| Crystal | Space group | Case | Method | Result |
|---|---|---|---|---|
| Cd2SnS3 | P-3m1 | - | BEEF-vdW | shear modulus (VRH average) 27.15 GPa; VRH Young's modulus 71.00 GPa; C11 97.77 GPa; C12 44.33 GPa; C13 43.84 GPa |
| Cd2BiPSe6 | Cmc21 | - | LDA | average electron effective mass 0.69 m_0 |
| tetragonal Pd7Al | I4/mmm, no. 139 | +0.8% (001) biaxial strain | PBEsol | average DOS within approximately ±0.2 eV of the Fermi level 1.138 states/eV per atom; direction-averaged in-plane stress σip (positive for tension) 1.241 GPa |
| orthorhombic MoCr5 | Cmmm, no. 65 | - | LDA | average DOS within approximately ±0.2 eV of the Fermi level 0.707 states/eV per atom |
| rhombohedral NiCo4Ge2 | R-3m, no. 166 | +0.75% (0001) biaxial strain | HISS | calculated band gap 0.00 eV |
| tetragonal Y2Pd3ZnSi4 | P-4m2, no. 115 | +1% (001) biaxial strain | r2SCAN | atomic volume 17.2 A^3/atom |
| tetragonal WZnAl2 | I-4m2, no. 119 | - | MS-PBEl | ΔHf -0.09 eV per atom |
| rhombohedral Ga6AlP6As | R3m, no. 160 | - | SevenNet-0+D3(BJ) (machine-learned potential) | frequency of the lowest Γ-point optical mode (negative values denote imaginary frequencies) 34.43 1/cm |